Task: estimate the HSE06 result for an isolated sheet of VBr3 (vanadium bromide) (biaxial in-plane strain ε = +1%).
Answer: ionization potential 7.25 eV

Task: estimate the LAK result for SrAl2NbO6 (strontium aluminum niobium oxide) (I-42m, no. 121) (remark: doubtful: it includes the strain energy of another functional's geometry).
Answer: heat of formation -2.95 eV per atom